Calculated properties

Task: estimate the r2SCAN+rVV10 result for WCl5 adsorbed on bare NiAl(110) (coverage 1.08 per nm², intact).
Answer: shortest bond from adsorbate W to surface Ni 2.43 Å, shortest bond from adsorbate Cl to surface Al 2.32 Å and largest change in W–Cl bond distance upon adsorption 0.233 Å